We ran r²SCAN on B₂O₃ (#5) and found that its formation energy is -2.51 eV per atom. In the lab, B2O3 (phase not stated) shows a formation enthalpy of -1272.8 kJ/mol, or -2.6383 eV/atom (298 K).